N12 gives Cu substituting for Ta in β-TaNO in P21/c (1 in 8) a net spin moment of the cell of 2 μB and a largest spin moment on one atom of 0.491 μB.
vdW-DF-cx predicts that copper incorporated on the manganese sublattice in betaII-lithium manganese silicate (1/4 substitution) (remark: doubtful: the moment doesn't fit the electron count, so bands are partly filled on this k-mesh) has a net spin moment of the cell of 14.66 μB and a largest spin moment on one atom of 4.338 μB.
LDA+U gives neutral chromium on the phosphorus site in trigonal LaCrP2O8 in P-3 (36-site supercell) a net spin moment of the cell of 10 μB and a largest spin moment on one atom of 2.840 μB.
HSEsol predicts that arsenic incorporated on the nitrogen sublattice in hexagonal tricobalt nitride in P6322 (1/6 substitution) has a net spin moment of the cell of 35.99 μB and a largest spin moment on one atom of 2.153 μB.
LMBJ gives carbon incorporated on the oxygen sublattice in rhombohedral MgLa2GeO6 in R-3 (C doping level: 8.33%) a net spin moment of the cell of 2 μB and a largest spin moment on one atom of 0.802 μB.
r2SCAN predicts that a neutral La vacancy in La6UO12 in R-3 (38-atom cell) has a net spin moment of the cell of 3 μB and a largest spin moment on one atom of 0.746 μB.
PBEsol predicts that a neutral cobalt vacancy in rhombohedral Ca3CoMnO6 in R-3c (44-site supercell) has a net spin moment of the cell of 23 μB and a largest spin moment on one atom of 2.745 μB.
r2SCAN predicts that V substituting for S in BaMgS2O8 in R-3 (16.7% V) has a net spin moment of the cell of 1 μB and a largest spin moment on one atom of 0.678 μB.